{"compound": "Ba2SnI6", "space_group": "R-3m", "system": "on the lattice of Sr2SnI6", "method": "HSE06", "theoretical energy band gap [eV]": 2.4}
{"compound": "MoPt₂Se₅Te", "space_group": "Cm", "system": "+1.5% strain applied along the [010] axis", "method": "r2SCAN+rVV10", "theoretical energy band gap [eV]": 0.2}
{"compound": "Ag₂HfS₂Se", "space_group": "C2/m", "system": "-1% strain applied along the [010] axis", "method": "HSE06", "theoretical energy band gap [eV]": 1.9}
{"compound": "InAl₂BN₄", "space_group": "P2/m", "method": "r2SCAN0", "theoretical energy band gap [eV]": 3.3}
{"compound": "Sn₅Ge₁₀Pb", "space_group": "P3m1", "method": "rMS-RPBEl", "theoretical energy band gap [eV]": 0.0}
{"compound": "W₂MoTe₆", "space_group": "C2/m", "method": "vdW-DF2", "theoretical energy band gap [eV]": 0.0}
{"compound": "SbInPAs", "space_group": "R3m", "method": "HSEsol", "theoretical energy band gap [eV]": 0.0}
{"compound": "UFe₂Si₂", "space_group": "I4/mmm", "system": "under biaxial strain of +1.5% in the (001) plane", "method": "PBEsol+SOC", "theoretical energy band gap [eV]": 0.0, "experiment": "unstrained UFe2Si2 (ThCr2Si2 type, I4/mmm): band gap 0 eV (a metal, no gap)"}
{"compound": "Rb₂GeBr₂I₂", "space_group": "I4/mmm", "system": "under biaxial strain of +1% in the (001) plane", "method": "PBEsol", "theoretical energy band gap [eV]": 1.1}
{"compound": "Pb₃Cd₂Se₅", "space_group": "R3̄m", "method": "r2SCAN", "theoretical energy band gap [eV]": 0.6}
{"compound": "ordered Zr₀.₇₅Ti₀.₂₅O₂", "space_group": "P4̄3m", "system": "pressurized to 5 GPa", "method": "evGW@r2SCAN", "theoretical energy band gap [eV]": 6.2}
{"compound": "Hf₅Al₄", "space_group": "P6₃/mcm", "method": "HSEsol", "theoretical energy band gap [eV]": 0.0}
{"compound": "Ce₂GeCl₂", "space_group": "P3̄m1", "system": "pressurized to 4 GPa", "method": "HSE06+D3(BJ)", "remark": "doubtful", "theoretical energy band gap [eV]": 0.5}
{"compound": "IrRhSi₂", "space_group": "P2₁/m", "system": "under biaxial strain of -0.5% in the (010) plane", "method": "PBEsol", "theoretical energy band gap [eV]": 0.0}
{"compound": "Ba3Sc4O9", "space_group": "R-3", "method": "PBEsol0", "theoretical energy band gap [eV]": 5.8}
{"compound": "LaZn3Al", "space_group": "I4mm", "system": "+1.6% uniaxial strain along [110]", "method": "WC", "theoretical energy band gap [eV]": 0.0}